Calculations on interstitial O next to interstitial O in 4H-SiC (P63mc) (4H polytype, charge -1, spin 1/2, about C1 symmetry, nucleus: C with 4 Si at 1.87 to 1.92 Å, 4.56 Å from the atom with the most spin) with HSE (remark: this charge is never the stable one) yield a ¹³C hyperfine tensor eigenvalue with the smallest absolute value of 13.9 MHz, a ¹³C hyperfine principal value A_2 (intermediate in magnitude) of 14.4 MHz, a ¹³C hyperfine tensor eigenvalue with the largest absolute value of 33.4 MHz and a core contribution to A_iso(¹³C) of -6.76 MHz.